Calculated properties

According to r2SCAN, AgPd4Se8 (space group F-43m) (remark: metallic, and in good metals electrons carry most of the heat) has a B/G ratio of 3.64, a speed of longitudinal sound waves of 3.44 km/s, a speed of sound (transverse waves) of 1.54 km/s, an average sound speed v_avg of 1.74 km/s, a θ_D of 182 K and a minimum lattice thermal conductivity of 0.45 W/mK.